Within GGA-PBEsol, GaY4Si3 (Cm, monoclinic) is found to have a bulk modulus of 90 GPa.
BiRbFr2F6 (Fm-3m, cubic) was studied in PET-MAD-S 1.6 (machine-learned potential), where its bulk modulus equals 31 GPa.
Within GGA-PBEsol, Mg5S3Se2 (I-4m2) is found to have a bulk modulus of 53 GPa.
Within GGA-PBEsol, BiFe4As (Imma, orthorhombic) is found to have a bulk modulus of 82 GPa.
HfLu2MgO6 (R-3, rhombohedral) was studied in GGA-PBEsol, where its bulk modulus equals 114 GPa.
ordered Al0.5In0.5AgO2 (P-3m1, trigonal) was studied in PET-OMAD-S+D3(BJ) (machine-learned potential), where its bulk modulus equals 146 GPa.
Within GGA-PBEsol, Pd2W (Immm, orthorhombic) is found to have a bulk modulus of 271 GPa.
Within PET-OMat-S (machine-learned potential), SnMn2CdO6 (R3, rhombohedral) is found to have a bulk modulus of 126 GPa.